First-principles data

fluorinated (110) surface of rutile SnO2 bearing 4.7 terminal and 4.7 bridging F atoms per nm², following uptake of 4.7 HF molecules per nm², surface unit cell of 1.29 nm² | r2SCAN+rVV10 (remark: a rebuilt layer, which a real surface needn't reach; from a provisional projection; sensitive to the slab's thickness) | bond-averaged F-H ICOHP for added F atoms with H coordination number 1 -8.51 eV | average F–H ICOBI of added F atoms coordinated to 1 H 0.58